DFT results

PBE+D3(BJ) gives a neutral S-on-Hf antisite (S_Hf) (site 1 of 4) in ordered Hf0.8Ti0.2S0.4Se1.6 (space group P3m1) (45-atom supercell) (remark: doubtful) a density of states within about 0.4 eV of the Fermi level of 0.141 states/eV per atom.
GGA-PBE predicts that PdPtCo2O4 (space group P2/m) has a density of states within about 0.4 eV of the Fermi level of 0.307 states/eV per atom.
GGA-PBE predicts that Ag incorporated on the Cu sublattice (Ag_Cu) in Cu4PtY (space group F-43m) (sublattice concentration 1/16) has a density of states within about 0.4 eV of the Fermi level of 0.483 states/eV per atom.
revPBE predicts that Al2AgCo (space group P4/mmm) (with -2.4% equibiaxial strain parallel to (001) in the ordered crystal's frame) has a density of states within about 0.4 eV of the Fermi level of 0.391 states/eV per atom, a spin polarisation near the Fermi level of 10.80 % and a largest spin moment on one atom of 0.396 μB.
DFT-LDA gives 1T-TiSe2 a density of states within about 0.4 eV of the Fermi level of 0.324 states/eV per atom.
SCAN gives Sb substituting for Mo (site 2 of 2) in TiMo2NbS8 (space group P3m1) (1 in 6) a density of states within about 0.4 eV of the Fermi level of 0.376 states/eV per atom.
PBE+D2 predicts that rock-salt InP (space group Fm-3m) (remark: doubtful) has a density of states within about 0.4 eV of the Fermi level of 0.497 states/eV per atom.
GGA-PBE gives cubic Laves phase Zn2Hf (remark: doubtful) a density of states within about 0.4 eV of the Fermi level of 0.903 states/eV per atom.
GGA-PBEsol predicts that Ag substituting for Au (next to 5 In and 3 Sb) in Au2In3Sb (space group R3m) (1 in 8) has a density of states within about 0.4 eV of the Fermi level of 0.370 states/eV per atom.
GGA-PBE gives O incorporated on the N sublattice (O_N) (next to 3 Mo and 3 W) in ordered W0.25Mo0.75N (space group P-6m2) (with 25% oxygen) a density of states within about 0.4 eV of the Fermi level of 0.476 states/eV per atom.
GGA-PBE gives a neutral B-on-P antisite (B_P) in InB2P2As (space group I-4m2) (30-atom supercell) a density of states within about 0.4 eV of the Fermi level of 0.101 states/eV per atom.
GGA-PBE gives L12 ScPt3 (space group Pm-3m) a density of states within about 0.4 eV of the Fermi level of 0.602 states/eV per atom.
GGA-PBE predicts that a neutral vacant H site (Va_H) in V2H (space group I41/amd) (24-atom supercell) has a density of states within about 0.4 eV of the Fermi level of 0.778 states/eV per atom.
r2SCAN meta-GGA gives Ni incorporated on the Fe sublattice (Ni_Fe) in CoFe2Mn (space group P2/m) (with 6.25% nickel) a density of states within about 0.4 eV of the Fermi level of 0.602 states/eV per atom, a spin polarisation near the Fermi level of -34.52 %, a net spin moment of the cell of 81.44 μB and a largest spin moment on one atom of 3.282 μB.
r2SCAN meta-GGA predicts that CuNbZrLi (space group Pmm2) has a density of states within about 0.4 eV of the Fermi level of 0.768 states/eV per atom.
TPSS gives N incorporated on the C sublattice (N_C) (next to 3 Nb and 3 Ta) in Ta2NbTi2C5 (space group R3m) (with 20% nitrogen) (remark: doubtful: the average over energy may be far from the value at the Fermi level itself, and can even change the other way) a density of states within about 0.4 eV of the Fermi level of 0.320 states/eV per atom.
LAK predicts that a neutral Ni-on-Si antisite (Ni_Si) (10-fold site) in NiTiSi4 (space group R-3m) (24-atom supercell) has a density of states within about 0.4 eV of the Fermi level of 0.340 states/eV per atom.
r2SCAN+rVV10 predicts that WHfO5 (space group Pm) (remark: doubtful: the average over energy may be far from the value at the Fermi level itself, and can even change the other way) has a density of states within about 0.4 eV of the Fermi level of 0.004 states/eV per atom.
WC predicts that Pt3Sc2Si2 (space group Pbam) has a density of states within about 0.4 eV of the Fermi level of 0.233 states/eV per atom.
r2SCAN meta-GGA gives F incorporated on the O sublattice (F_O) (site 1 of 2) in RuTiPb2O6 (space group I4/m) (with 8.33% fluorine) (remark: doubtful) a density of states within about 0.4 eV of the Fermi level of 0.175 states/eV per atom, a spin polarisation near the Fermi level of -87.63 %, a net spin moment of the cell of 3 μB and a largest spin moment on one atom of 0.940 μB.
GGA-PBE gives N substituting for O (site 2 of 2) in Sr2Co2O5 (space group P4/mmm) (20% N) (remark: doubtful) a density of states within about 0.4 eV of the Fermi level of 0.591 states/eV per atom and a spin polarisation near the Fermi level of -52.73 %.
WC predicts that a neutral Mn-on-Ta antisite (site 2 of 2) in Ta4MnS8 (space group P63/mmc) (26-atom cell) has a density of states within about 0.4 eV of the Fermi level of 0.273 states/eV per atom, a spin polarisation near the Fermi level of 31.93 %, a net spin moment of the cell of 8.957 μB and a largest spin moment on one atom of 3.936 μB.
GGA-PBEsol predicts that Ga2AsBi (space group R3m) has a density of states within about 0.4 eV of the Fermi level of 0.090 states/eV per atom.
rVV10 predicts that As substituting for Te in Ti2CTe2 (space group I4/mmm) (1 in 10) has a density of states within about 0.4 eV of the Fermi level of 0.672 states/eV per atom.